| Compound | Symmetry | Theory | Remark | Energy relative to the Pmm2 phase [meV per atom] |
|---|---|---|---|---|
| orthorhombic Ta2O5 | Pbam, No. 55 | DFT-PBE | - | 18.76 |
| orthorhombic MoTi | Cmmm, No. 65 | PET-MAD-S 1.6 (machine-learned potential) | - | 10.23 |
| tetragonal ordered PbZr0.5Hf0.5O3 | P4mm, No. 99 | MACE-MPA-0+D3(BJ) (machine-learned potential) | - | -0.30 |
| hexagonal Au3Sb | P-6m2, No. 187 | PET-OMat-S (machine-learned potential) | - | 82.46 |
| rhombohedral ordered PbZr0.5Ti0.5O3 | R3m, No. 160 | DFT-PBE | - | 6.04 |
| cubic Al3Ir | Pm-3m, No. 221 | r2SCAN+rVV10 | doubtful | -47.06 |
| tetragonal ordered Ba0.5Sr0.5ZrO3 | P4/mmm, No. 123 | SevenNet-l3i5 (machine-learned potential) | - | 1.27 |
| rhombohedral ordered PbHf0.5Ti0.5O3 | R3m, No. 160 | rev-vdW-DF2 | doubtful: it includes the strain energy of another functional's geometry | 0.77 |